Simulation summary

[HSE06 with spin–orbit coupling] HgCu2GeSe2S2 in C2, conduction-band electrons: maximum PF/τ at 300 K with a Seebeck coefficient of at least 100 μV/K in magnitude = 1.3 ×10¹⁰ W/(m K² s), maximum PF/τ at 600 K with a Seebeck coefficient of at least 100 μV/K in magnitude = 3.4 ×10¹⁰ W/(m K² s), maximum PF/τ at 900 K with a Seebeck coefficient of at least 100 μV/K in magnitude = 13 ×10¹⁰ W/(m K² s)
[HSE06 with spin–orbit coupling] CaGeO3 wollastonite in P-1, conduction-band electrons: peak thermoelectric power factor per relaxation time at 300 K = 2.8 ×10¹⁰ W/(m K² s), peak thermoelectric power factor per relaxation time at 600 K = 7.7 ×10¹⁰ W/(m K² s), peak thermoelectric power factor per relaxation time at 900 K = 14 ×10¹⁰ W/(m K² s)
[r2SCAN with spin–orbit coupling] GaCoFeTi in F-43m, conduction-band electrons (remark: The undoped crystal's own electrons and holes change the coefficient by 10 μV/K or more up to 10²⁰ per cm³ at 300 K, up to 10²¹ at 600 K and up to 10²¹ at 900 K, and the second set's often at heavier doping and lower temperature too. Those values, of which some even have their sign reversed, hang on the gap, and on giving electrons and holes the same relaxation time. HSE06 gives these bands a gap of 1.01 eV): peak thermoelectric power factor per relaxation time at 300 K = 48 ×10¹⁰ W/(m K² s), peak thermoelectric power factor per relaxation time at 600 K = 79 ×10¹⁰ W/(m K² s), peak thermoelectric power factor per relaxation time at 900 K = 64 ×10¹⁰ W/(m K² s)
[HSE06 with spin–orbit coupling] ordered Sr0.75Ca0.25Se in P4/mmm, valence-band holes: peak thermoelectric power factor per relaxation time at 300 K = 5.9 ×10¹⁰ W/(m K² s), peak thermoelectric power factor per relaxation time at 600 K = 15 ×10¹⁰ W/(m K² s), peak thermoelectric power factor per relaxation time at 900 K = 26 ×10¹⁰ W/(m K² s)
[HSE06 with spin–orbit coupling] YKRb2F6 in P21/c, conduction-band electrons: peak thermoelectric power factor per relaxation time at 300 K = 3.1 ×10¹⁰ W/(m K² s), peak thermoelectric power factor per relaxation time at 600 K = 8.6 ×10¹⁰ W/(m K² s), peak thermoelectric power factor per relaxation time at 900 K = 16 ×10¹⁰ W/(m K² s)
[HSE06 with spin–orbit coupling] AlIn2N3 in Cmc21, valence-band holes: peak thermoelectric power factor per relaxation time at 300 K = 16 ×10¹⁰ W/(m K² s), peak thermoelectric power factor per relaxation time at 600 K = 43 ×10¹⁰ W/(m K² s), peak thermoelectric power factor per relaxation time at 900 K = 61 ×10¹⁰ W/(m K² s)
[HSE06 with spin–orbit coupling] c-Si, conduction-band electrons: maximum PF/τ at 600 K with a Seebeck coefficient of at least 100 μV/K in magnitude = 57 ×10¹⁰ W/(m K² s)
[r2SCAN with spin–orbit coupling] 3R-WS2 in R3m, holes (remark: The undoped crystal's own electrons and holes change the coefficient by 10 μV/K or more up to 10¹⁸ per cm³ at 900 K, and the second set's often at heavier doping and lower temperature too. Those values hang on the gap, and on giving electrons and holes the same relaxation time. r2SCAN usually makes a gap too narrow. HSE06 gives these bands a gap of 1.45 eV): peak thermoelectric power factor per relaxation time at 300 K = 3.7 ×10¹⁰ W/(m K² s), peak thermoelectric power factor per relaxation time at 600 K = 13 ×10¹⁰ W/(m K² s), peak thermoelectric power factor per relaxation time at 900 K = 26 ×10¹⁰ W/(m K² s)